Computed values

crystal  case  theory  remark  ¹⁷O quadrupole coupling C_Q (eQV_zz/h) [MHz]
amorphous InGaZnO4 quenched at 270 K/ps  O atom (bonded to 1 In, 1 Ga and 2 Zn; 3.47 Å from the defect) at an O vacancy (charge 0; the missing O was bonded to 1 In, 1 Ga and 2 Zn; nearest metals Zn at 1.7 Å, Zn at 1.7 Å, Ga at 1.7 Å, In at 2.4 Å and In at 3.4 Å)  LAK on r²SCAN geometries  such values missed their lab check; a learned potential made the glass; includes a lasting rearrangement of the glass  -3.32